Computed values

crystal	space group	case	functional	DOS within ~0.4 eV of E_F [states/eV per atom]
Ba2MgAl7	P-4m2, No. 115	-	HSE06	0.231
CaIrO3	Cmcm	Ga substituting for Ir, 1 in 6	HSE06	0.208
Zr4Ni7PdSb4	Pm	middle pair	HSE12s	0.442
AgCuSnTe3	P21/m, No. 11	-	HSE06	0.417